Calculations on PdTa2 (P4/nmm) (pressure: 2 GPa) with DFT-r2SCAN yield a N(E) within ~0.2 eV of E_F of 0.776 states/eV per atom.

Calculations on Pt2PdFe (P4/mmm) (uniaxial [110] strain of -1.5%) with LDA+SOC yield a magnetic moment of 1.01 Bohr magnetons per atom.

Calculations on Zn3AgKO4 (Cm) (biaxially strained by +1.6% in the (010) plane) with MACE-MPA-0 (machine-learned potential) yield a softest optical mode frequency at q = 0 (negative if unstable) of 39.91 cm-1.

Calculations on InLa3O (P4/mmm) with DFT-PBEsol yield a N(E) within ~0.2 eV of E_F of 0.804 states/eV per atom, an arithmetic mean of the Voigt and Reuss shear moduli of 31.30 GPa, a modulus of elasticity (Hill average) of 80.81 GPa, a C11 of 95.19 GPa, a C12 of 43.88 GPa and a C13 of 51.40 GPa.

Calculations on Mn2CoGe (F-43m) (-2% biaxial strain in the (001) plane) with DFT-PBEsol yield a N(E) within ~0.2 eV of E_F of 0.780 states/eV per atom, a Fermi velocity averaged over the Fermi surface of 1.276 10⁵ m/s, a spin polarization P close to the Fermi level of 93.49 %, a largest single-site spin moment (m_max) of 2.574 μ_B, an E_strain of 5.017 meV/atom and a mean in-plane stress σ_∥ (positive = tensile) of -3.709 GPa.

Calculations on half-Heusler IrZrSb (biaxially strained by -1.2% in the (001) plane) with PET-OMat-S+D3(BJ) (machine-learned potential) yield an E_strain of 4.854 meV/atom and a mean in-plane stress σ_∥ (positive = tensile) of -3.140 GPa.

With vdW-DF3-opt2, we obtain for In2Ga4N2Sb3As (P1) a N(E) within ~0.4 eV of E_F of 0.084 states/eV per atom.

With r2SCAN+D3(BJ)-ATM, we obtain for MgSrBaTe3 (Cmcm) an average electronic part of the relative permittivity of 5.440 and a n_∞ (orientational average) of 2.332.

Calculations on 2H-WS2 (P63/mmc) (biaxially strained by +0.75% in the (0001) plane) with r2SCAN+D3(BJ) yield a perpendicular strain ε_⊥ along the (0001) normal of -0.266 %.

Calculations on InGa3As4 (Pmm2) with DFT-HSE06 (remark: without LO-TO splitting) yield a highest optical phonon frequency at Γ of 267 cm-1.

With MACE-MPA-0 (machine-learned potential), we obtain for Cs2CaCl2I2 (I4/mmm) (-1.5% uniaxial strain along [100]) a volume per atom of 41.8 Å3/atom.

Calculations on CaKP (P4/nmm) with DFT-PBEsol yield a C33 of 94.30 GPa, a C44 of 20.05 GPa, a Voigt-Reuss-Hill Poisson ratio ν_VRH of 0.233, a polycrystalline longitudinal sound velocity of 5.218 km s⁻¹, a polycrystalline shear wave velocity of 3.078 km s⁻¹ and a θ_D from the mean sound velocity of 341.5 K.

With MS-B86bl, we obtain for CaNb2Pt2 (I4/mmm) an E_form of -0.40 eV/atom.

Calculations on ordered AlAs0.8Sb0.2 (R3m) with DFT-PBEsol yield a volume per atom of 24.0 Å3/atom.

Calculations on IrBaGe (P4/nmm) (biaxially strained by +1.5% in the (001) plane) with DFT-PBEsol yield a softest optical mode frequency at q = 0 (negative if unstable) of 73.21 cm-1.

With PET-MAD-S 1.6 (machine-learned potential), we obtain for W2MoPd (P4/mmm) (remark: without LO-TO splitting) a highest optical phonon frequency at Γ of 237 cm-1.

Calculations on Ru2Ti (Fd-3m) (same cell size and shape as TiCo2) with DFT-HSE06 yield a softest optical mode frequency at q = 0 (negative if unstable) of -158.1 cm-1.

Calculations on CdBa2O3 (C2/c) with DFT-r2SCAN yield an average electron effective mass of 0.43 m_0.

With PET-OMAD-S (machine-learned potential), we obtain for NiHfGe (Pnma) a volume per atom of 14.9 Å3/atom.

Calculations on MnReRh4Al6 (I4/mmm) with DFT-HSE06 yield a N(E) within ~0.4 eV of E_F of 0.203 states/eV per atom, a spin polarization P close to the Fermi level of -5.88 %, a highest zone-center phonon frequency of the computed cell of 409.2 cm-1, a largest single-site spin moment (m_max) of 3.796 μ_B and a ΔE_mix vs. P4/mmm MnRh2Al3 and P4/mmm ReRh2Al3 of -59.93 meV/atom.

Calculations on Pt5S3Se5Te2 (P3m1) (-3% (0001) biaxial strain, out-of-plane dimension fixed) with r2SCAN+D3(BJ) yield a N(E) within ~0.4 eV of E_F of 0.236 states/eV per atom and a mean in-plane stress σ_∥ (positive = tensile) of -7.564 GPa.

Calculations on LiCuSc2S4 (I-42m) (on the lattice of LiCuSc2Se4) with DFT-HSE06 yield a theoretical band gap of 2.81 eV.

With DFT-r2SCAN, we obtain for MgTe (R3m) (biaxially strained by +0.5% in the (0001) plane) an E_strain of 0.354 meV/atom and a mean in-plane stress σ_∥ (positive = tensile) of 0.333 GPa.

With SCAN, we obtain for ZnTi6Te2 (P-62m) a volume per atom of 17.7 Å3/atom.